Crystal & Symmetry & Case & Method & Remark & Result \\
\hline
Ag$_{3}$MgCa$_{2}$ & P$\bar{3}$m1 & (10$\bar{1}$0) face, 4.3 Å film & HSEsol & - & density of electronic states g(E) within roughly 0.2 eV on either side of the Fermi level 0.367 states/eV per atom \\
Pd2In3 & P-3m1 & - & DFT-PBEsol & - & density of electronic states g(E) within roughly 0.2 eV on either side of the Fermi level 0.287 states/eV per atom \\
AuCaAs & P$\bar{6}$m2 & (11$\bar{2}$0) face, 15.2 Å film & rev-vdW-DF2 & - & density of electronic states g(E) within roughly 0.2 eV on either side of the Fermi level 0.288 states/eV per atom \\
GaPtSi & - & (101) slab, about 10 Å thick (on the ordered crystal's own axes) & MS-PBEl & doubtful & density of electronic states g(E) within roughly 0.2 eV on either side of the Fermi level 0.454 states/eV per atom \\
Ca6Zn5Ga & Cmmm & (010) surface, 22.9 Å film & DFT-r2SCAN & - & density of electronic states g(E) within roughly 0.2 eV on either side of the Fermi level 0.630 states/eV per atom \\
Pd$_{3}$PtMg$_{2}$ & Cmmm & (010) face, 12.1 Å film & DFT-PBEsol & doubtful & density of electronic states g(E) within roughly 0.2 eV on either side of the Fermi level 0.606 states/eV per atom \\
TiZrSe$_{2}$Te$_{2}$ & P2/m & ultrathin sheet, 2 layers & HSE06+D3(BJ) & - & density of electronic states g(E) within roughly 0.2 eV on either side of the Fermi level 0.121 states/eV per atom \\
Ca$_{2}$Sr$_{5}$ & C2/c & (001) face, 10.6 Å film & DFT-r2SCAN & - & density of electronic states g(E) within roughly 0.2 eV on either side of the Fermi level 1.392 states/eV per atom \\
GaCu$_{2}$La$_{2}$ & P4/mbm & (101) face, 7.0 Å film & DFT-r2SCAN & - & density of electronic states g(E) within roughly 0.2 eV on either side of the Fermi level 0.711 states/eV per atom \\
Ni$_{3}$Si & I4/mmm & (100) face, 5.2 Å film & DFT (LDA) & - & density of electronic states g(E) within roughly 0.2 eV on either side of the Fermi level 1.183 states/eV per atom \\
W$_{3}$V$_{2}$Ti$_{2}$ & R$\bar{3}$m & (10$\bar{1}$1) face, 7.5 Å film & DFT-PBEsol & - & density of electronic states g(E) within roughly 0.2 eV on either side of the Fermi level 1.321 states/eV per atom; spin polarization around the Fermi energy 0.45 %; largest local magnetic moment (spin contribution) 1.110 μB \\
Zr3Au3Cu2 & P-62m & - & DFT-HSE06 & - & density of electronic states g(E) within roughly 0.2 eV on either side of the Fermi level 0.763 states/eV per atom \\